Simulation summary

| compound | space group | system | theory | result |
|---|---|---|---|---|
| TiMoN₂O₂ | No. 12 | (010)-plane biaxial strain: +1%, cell clamped out of plane | DFT-PBE | calculated band gap E_g 1.4 eV |
| In4Te2SeS | - | sheet, -0.75% uniaxial strain along a shortest lattice vector | HSE06@PBE | calculated minimum vertical band gap 1.569 eV |
| ordered Hf₀.₅Ti₀.₅SnO₄ | No. 156 | +0.5% strain applied along the [0001] axis | MACE-MPA-0 (machine-learned potential) | V/N 29 Å3/atom |
| TlSbO₂ | No. 99 | (001) biaxial strain, ε = -0.75% | PBE+D3(BJ) | V/N 19 Å3/atom |